SiCl3N(CH3)2 adsorption on Ni-terminated δ-Ni2Si(100), axes ordered b < a < c by rev-vdW-DF2 -> shortest N–Ni bond length between adsorbate and surface 2.09 Å, shortest Cl–Ni bond length between adsorbate and surface 2.33 Å, C–N bond distance in the adsorbate 1.50 Å, N–Si bond distance in the adsorbate 1.77 Å, maximum Si-Cl bond length within the adsorbate 2.08 Å
pristine Ru(0001), (cyclopentadienyl)tris(dimethylamido)hafnium adsorbed on a full inhibitor layer of thiophene (bound by thiophene → C4H4S*; 2.5 per nm²), 10 Pa gas pressure, 1.57 nm² cell by transition-state theory on r²SCAN+rVV10 (remark: not checked against measurements; with estimated vibrations) -> log10 of the fractional coverage of physisorbed or chemisorbed intact molecules in equilibrium with the gas at 250 °C, not counting reactions -6.5
wurtzite Al0.67Sc0.33N(0001) film sandwiched between two Pt(111) electrodes under short-circuit boundary conditions, 8 cation planes thick, ordered alloy with zigzag chains of the rarer cation, fcc Pt strained to fit the film, abrupt single-domain model, with 2/3 N added for each outermost cation at its top interface, polarized toward the top interface by LDA on r²SCAN+rVV10 geometries (remark: the same calculation in HSE06 missed its lab check) -> electron SBH at the interface on the tail side of the polarization vector 1.46 eV, electron barrier Φe at the interface with positive bound polarization charge 1.83 eV, hole SBH at the interface on the tail side of the polarization vector 1.30 eV, hole barrier height for polarization directed toward the interface 0.93 eV
(-111)-oriented monoclinic HfO2 after surface hydroxylation (2.3 × 10¹⁴ terminal and 2.3 × 10¹⁴ bridging OH groups/cm²), B atom (bonded to 3 F, and to O of the surface) of intact adsorbed BF3, surface coverage 0.76 nm⁻² by PBEsol ΔSCF on r²SCAN+rVV10 geometries (remark: not checked against measurements) -> ΔEB(B 1s) relative to B bound to 3 F in BF3(g) -3.35 eV
aqueous equilibrium [CrO2F3]⁻ + HF ⇌ [CrOF4(OH)]⁻ by LC-ωPBE-D3(BJ)/SMD//B3LYP-D4 with no outer waters (remark: not checked against measurements, and ωB97M-V/SMD's mean absolute error on binding constants is 8.1 log units) -> log10 equilibrium constant (25 °C) -23.3
Si(100)-(2×1), with one F on each dimer atom, surface Si atom (bonded to 2 Si, and to C and Ga of the adsorbate; 1.2 Å below the adsorbate-free surface's top heavy atom) beside reacted GaMe3 (split into C2H6Ga (on Si) and CH3 (on Si)), coverage 0.85 per nm² by r²SCAN ΔSCF on r²SCAN+rVV10 geometries (remark: its lab check passed, but had no case like this; other products may be lower) -> Si 2p3/2 BE (vs. E_vac of the adsorbate-free surface, one-point calibration to experiment) 105.18 eV, XPS chemical shift of Si 2p3/2 from the substrate component -0.36 eV, ΔBE_initial(Si 2p3/2) vs. substrate peak -0.65 eV, ΔBE_final(Si 2p3/2) vs. substrate peak 0.29 eV
Y- and Nb-codoped o-HfO2 (Pca2₁), Y at 6.25% and Nb at 6.25% of the cation sublattice, film orientation (001), +2% biaxial strain, Hf28Y2Nb2O64 simulation cell, one quasi-random structure by r²SCAN+rVV10 -> Y effective coordination number 6.7, mean bond distance of Y to its bonded neighbours 2.277 Å, Hf effective coordination number 6.6, mean bond distance of Hf to its bonded neighbours 2.142 Å, Nb effective coordination number 6.1, mean bond distance of Nb to its bonded neighbours 2.040 Å
gaseous Zr(NH2), name: amidozirconium by ωB97M-V//ωB97X-D3(BJ) (remark: a ground state's spin is unsure) -> 2S+1 (ground state) 2
monoclinic ZrO2 in P21/c, interstitial Ta by DD-RSH-CAM (remark: a lower state may be missing; spin-orbit coupling matters here, and is left out; less sure for a partly filled d or f shell; this method missed its lab check) -> transition level (4+/2+) above Ev 3.95 eV, transition level (4+/2+) below Ec 2.34 eV, double donor level (2+/+) above Ev 4.76 eV, double donor level (2+/+) below Ec 1.53 eV
CC(O)CC(CF2)O* → CCCC(CF2)O* + O* on the Al-terminated θ-CuAl2(001) surface by r²SCAN+rVV10//rev-vdW-DF2 (remark: not checked against measurements; the surface itself rearranges) -> reaction energy with each species adsorbed separately -1.52 eV
bond scission in SiI2N(CH3)2* yielding SiIN(CH3)2* + I* on Si-terminated TiSi(210) (axes chosen so that b < c < a) by RPBE//rev-vdW-DF2 (remark: not checked against measurements) -> reaction energy with each species adsorbed separately -0.04 eV
Sn5Sr3 in Cmcm, relaxed using the r2SCAN functional, b the shortest axis and c the longest by r²SCAN with spin–orbit coupling -> resistivity–mean free path product for transport along a, constant-λ approximation 49.5 ×10⁻¹⁶ Ω m², ρλ along the b axis at constant λ 28.5 ×10⁻¹⁶ Ω m², resistivity–mean free path product for transport along c, constant-λ approximation 30.2 ×10⁻¹⁶ Ω m², ρλ (constant λ, from direction-averaged σ) 34.0 ×10⁻¹⁶ Ω m²